Computed values

Task: estimate the hybrid DFT (HSE06) result for orthorhombic Ta6Mo5Co (No. 71).
Answer: E_form -0.17 eV per atom

Q: What does hybrid DFT (HSE06) give for a (0001) surface slab of Zr2CuZn6 (about 11 Å thick (on the ordered crystal's own axes), with Hg for the outermost Zn)?
A: The near-Fermi-level density of states (DOS, window half-width ≈ 0.2 eV) is 0.544 states/eV per atom.

Task: estimate the hybrid DFT (HSE06) result for a (11-20) surface slab of LiCrSe2 (about 7 Å thick ({110} on the underlying cubic axes), with Na for the outermost Li) (remark: doubtful).
Answer: electron affinity 4.04 eV

Q: What does DFT (PBEsol) give for the (11-20) surface of wurtzite GaP (P63mc) (3.8 Å film)?
A: The E_surf is 0.66 J/m2.
In the lab, GaP (zinc-blende, F-43m) shows a surface energy of 1.9 J/m² ((110) face).

Q: What does hybrid DFT (HSE06) give for monoclinic Li2Ga2SeTe3 (No. 5) (remark: doubtful)?
A: The conduction-band effective mass is 0.26 m_e.

Q: What does DFT (PBEsol) give for Fe2Pd3Ni3 (Pmmm)?
A: The near-Fermi-level density of states (DOS, window half-width ≈ 0.4 eV) is 0.919 states/eV per atom, the degree of spin polarisation around EF is -60.36 % and the largest atomic spin magnetic moment is 3.119 Bohr magnetons.

Task: estimate the hybrid DFT (HSE06) result for a neutral scandium-site vacancy (V_Sc) in cubic Ba2ScPbO6 (No. 225) (40-atom cell, from the pure elements) (remark: doubtful: it includes the strain energy of another functional's geometry).
Answer: formation enthalpy 15.85 eV

Task: estimate the DFT (r2SCAN) result for cubic Rb2NaYCl6 (No. 225).
Answer: G_VRH 12.41 GPa, Young's modulus E in the Hill approximation 31.49 GPa, C11 48.92 GPa, C12 9.61 GPa, C44 9.04 GPa and Poisson's ratio (Hill) 0.269

Q: What does hybrid DFT (HSE06) give for a two-dimensional (2D) nanosheet of Sb2STe2?
A: The lattice constant a is 4.132 Å, the unit cell dimension b is 7.512 Å and the height difference Δz between the highest and lowest atoms is 7.620 Å.

Task: estimate the r2SCANh result for a neutral Na-on-K antisite (20-fold site) in K3NaP2O6F2 (P-3m1) (28-atom cell).
Answer: theoretical maximum gap around the Fermi energy 6.176 eV and theoretical electronic gap between occupied and empty levels 6.176 eV

Task: estimate the rVV10 result for C substituting for S (site 3 of 3) in Ta2PdS6 (C2/m) (1 in 18).
Answer: near-Fermi-level density of states (DOS, window half-width ≈ 0.4 eV) 0.225 states/eV per atom

Q: What does DFT (PBEsol) give for the (110) surface of MnFe4Ni5 (P4/m) (11.7 Å film)?
A: The near-Fermi-level density of states (DOS, window half-width ≈ 0.2 eV) is 0.951 states/eV per atom, the degree of spin polarisation around EF is -23.82 % and the largest atomic spin magnetic moment is 3.095 Bohr magnetons.

Task: estimate the HSE03 result for a monoclinic KCaBrI2(010) slab (No. 11) (9.1 Å film) (remark: doubtful: it includes the strain energy of another functional's geometry).
Answer: E_surf 0.17 J/m2

Task: estimate the DFT (r2SCAN) result for orthorhombic Ru3Co2Rh3 (No. 25).
Answer: E_form 0.08 eV per atom

Task: estimate the DFT (r2SCAN) result for an orthorhombic GdPd2Si(100) slab (No. 62) (11.0 Å film).
Answer: vacuum work function 4.43 eV

Q: What does mBEEF give for Sc4InGaON5 (Cm) (far pair) (remark: doubtful: it includes the strain energy of another functional's geometry)?
A: The defect–defect interaction energy (negative if attractive) is 0.151 eV.

Q: What does DFT-LDA give for silicon on the phosphorus site (Si_P) in chalcopyrite cadmium germanium phosphide (No. 122) (1 in 16) (remark: doubtful: the moment doesn't fit the electron count, so bands are partly filled on this k-mesh)?
A: The total magnetization of the cell is 0.893 Bohr magnetons and the largest atomic spin magnetic moment is 0.405 Bohr magnetons.

Task: estimate the hybrid DFT (HSE06) result for a (100) surface slab of MgY4In3 (about 10 Å thick ({110} on the underlying cubic axes), with Ga for the outermost In).
Answer: near-Fermi-level density of states (DOS, window half-width ≈ 0.2 eV) 0.577 states/eV per atom

Q: What does revTPSS give for Ni3In (Pm-3m)?
A: The near-Fermi-level density of states (DOS, window half-width ≈ 0.4 eV) is 0.935 states/eV per atom, the degree of spin polarisation around EF is -35.58 % and the largest atomic spin magnetic moment is 0.282 Bohr magnetons.

Q: What does HSE03 give for monoclinic RuIrCu3Al5 (No. 8)?
A: The theoretical electronic band gap is 0.00 eV.

Task: estimate the DFT (PBEsol) result for monoclinic Mg2PdAu8 (No. 12).
Answer: mean atomic volume 16.7 A^3/atom

Q: What does PET-OMat-S (machine-learned potential) give for Mn3Co (P63/mmc)?
A: The mean atomic volume is 10.6 A^3/atom.

Q: What does vdW-DF3-opt1 give for tetragonal CaRh2Al2 (No. 127)?
A: The near-Fermi-level density of states (DOS, window half-width ≈ 0.2 eV) is 0.308 states/eV per atom.

Q: What does DFT (r2SCAN) give for a tetragonal Ti5Pd(110) slab (No. 123) (4.1 Å film)?
A: The E_surf is 1.76 J/m2.